Simulation summary

PET-OMat-S (machine-learned potential) run on Pd4In (P-6m2) finished: elastic stiffness coefficient c44 = 38.76 GPa
r²SCAN+rVV10 run on Ta2NbRu3 (P4/mmm) finished: density of states within about 0.2 eV of the Fermi energy = 0.691 states/eV per atom
GFN1-xTB (tight binding) run on TaSi3C4 (Cm), on the lattice of GeSi3C4 finished: density of states within about 0.2 eV of the Fermi energy = 0.543 states/eV per atom
LDA run on Zn3S2Te (P3m1) finished: elastic stiffness coefficient c33 = 135.9 GPa, elastic stiffness coefficient c44 = 26.63 GPa
GGA-PBEsol run on Co2Ni2SnSi7 (Fmm2) finished: density of states within about 0.4 eV of the Fermi energy = 0.233 states/eV per atom
PET-OMAD-S (machine-learned potential) run on BaSrHf2O6 (Pmm2), +1.2% uniaxial strain along [001] finished: elastic strain energy = 1.348 meV/atom, σ (uniaxial, tension positive) = 2.544 GPa
GGA-PBEsol run on GaSe (gallium(II) selenide), 2D sheet, +0.8% biaxial strain in its plane (remark: without LO-TO splitting) finished: highest Γ-point phonon frequency = 309 1/cm
MS2 run on SnGe2SiO8 (C2/m) finished: hole effective mass (harmonic mean over directions) = 1.397 m0
PW91 run on Ca2Fe2OS2F2 (I4/mmm) (remark: doubtful: it includes the strain energy of another functional's geometry) finished: formation enthalpy = -2.0 eV atom⁻¹
LDA run on ZnSnO3 (zinc metastannate) (R3m) finished: mean atomic volume = 11 Å³/atom
r²SCAN run on WC (tungsten carbide) (P63mc), -1% biaxial strain in the (0001) plane finished: lattice constant a = 3.128 angstrom, c-axis lattice parameter = 11.88 angstrom, density = 12.92 g/cm3, avg. NN distance r_NN = 1.998 angstrom, d_min(C–first shell) = 1.993 angstrom, longest C bond length in the first coordination shell = 2.056 angstrom; vs experiment: unstrained WC (hexagonal, P-6m2): density 15.55 g/cm³ (theoretical density)
rev-vdW-DF2 run on GeSi3C3Sn (P3m1), +1% biaxial strain in the (0001) plane finished: mean atomic volume = 14 Å³/atom